Calculated properties

1. SiGe in Pnma, (100) surface, 19.6 Å film, hydrogen-capped: hybrid DFT (HSE06) calculated energy band gap 1.11 eV [experimental value: Si0.5Ge0.5 (alloy, amorphous): optical gap 1.43 eV (film, hydrogenated a-Si,Ge:H, about 50 at.% Ge, magnetron sputtered, Tauc plot)]
2. zinc blende AlSb(110) surface, 17.4 Å thin film: SCAN calculated min. direct gap 1.408 eV [experimental value: bulk AlSb (F-43m): smallest direct gap 2.22 eV (300 K, optical)]